* Zr3In (I4/mmm): SG4 DOS within ~0.4 eV of E$_{F}$ 0.976 states/eV per atom
* Hf$_{4}$CuGa (P4/mcc, #124), neutral B interstitial ($\mathrm{B_{i}}$), 24-atom cell: hybrid DFT (HSE06) DOS within ~0.4 eV of E$_{F}$ 0.709 states/eV per atom
* Zr$_{5}$Sb$_{3}$ (P6$_{3}$/mcm, #193), neutral Zr monovacancy ($\mathrm{V_{Zr}}$) (5-fold site), 32-atom cell: hybrid DFT (HSE06) DOS within ~0.4 eV of E$_{F}$ 0.566 states/eV per atom
* Mg2NdSi2 (P4/mmm): hybrid DFT (HSE06) DOS within ~0.4 eV of E$_{F}$ 0.283 states/eV per atom, spin polarization ratio near the Fermi energy 6.47 %, largest on-site spin moment 3.045 μ_B
* chromium gallium carbide MAX phase: HISS DOS within ~0.4 eV of E$_{F}$ 0.263 states/eV per atom
* BaAg$_{3}$Te$_{3}$ (R$\bar{3}$, #148), Se at the Te position ($\mathrm{Se_{Te}}$), 1 in 12: HISS DOS within ~0.4 eV of E$_{F}$ 0.506 states/eV per atom
* Hf$_{2}$CoRh (P4/mmm, #123): DFT (PBEsol) (remark: doubtful: the cells may be in different spin or electronic states, so their differences needn't come from the stated change) DOS within ~0.4 eV of E$_{F}$ 0.939 states/eV per atom
* titanium trialuminide (TiAl$_{3}$) (I4/mmm, #139): vdW-DF-C09 DOS within ~0.4 eV of E$_{F}$ 0.383 states/eV per atom